First-principles data

| crystal | space group | case | method | result |
|---|---|---|---|---|
| Er1 Nb1 O6 Sr2 | P21/c | temperature: 300 | DFT-r2SCAN | κ_L along the highest-κ direction at room temperature (r2SCAN, BTE) 3.10 W/m·K; mean κ_lat at room temperature with no phonon–isotope scattering (r2SCAN phonon BTE) 2.98 W/m·K; 4ph scattering rate Γ_4ph normalised by the total rate for heat-carrying modes at room temperature (BTE with r2SCAN force constants) 11.0 %; cutoff MFP giving half of the total lattice thermal conductivity at room temperature by the BTE with the r2SCAN meta-GGA 21.3 nm; lattice thermal conductivity along the a axis at room temperature from the Boltzmann transport equation with r2SCAN 2.93 W/m·K; BTE-calculated b-direction phonon thermal conductivity κ_ph at room temperature in r2SCAN 2.91 W/m·K |
| K2ZnTe2 | Ibam | - | r2SCAN+rVV10 | κ_L along the highest-κ direction at room temperature (r2SCAN, BTE) 1.62 W/m·K |
| La1 O1 P1 Zn1 | P4/nmm | - | DFT-r2SCAN | κ_L along the highest-κ direction at room temperature (r2SCAN, BTE) 10.03 W/m·K |
| CuP2 | P21/c | - | DFT-r2SCAN | κ_L along the highest-κ direction at room temperature (r2SCAN, BTE) 3.35 W/m·K |